Formula  Symmetry  Method  Remark  Average volume per atom [Å^3/atom]
intermetallic AgGa₃  Cmmm  SevenNet-l3i5 (machine-learned potential)  doubtful: it relaxed to a cell whose proportions differ from the given one's by over 8%  18.8